Computed values

[DFT-r2SCAN] Ta2Mn3Si (#194): energy of the lowest non-altermagnetic order relative to the lowest altermagnetic order = -37.8 meV per magnetic atom
[r2SCAN+U] A-site-ordered perovskite YCu3Cr4O12: energy of the lowest non-altermagnetic order relative to the lowest altermagnetic order = -25.1 meV per magnetic atom
[DFT-r2SCAN] CoNb3S6 (#182): energy of the lowest non-altermagnetic order relative to the lowest altermagnetic order = -25.1 meV per magnetic atom
[DFT-r2SCAN] Gd3Ni6Ga2 (Im-3m): energy of the lowest non-altermagnetic order relative to the lowest altermagnetic order = -31.0 meV per magnetic atom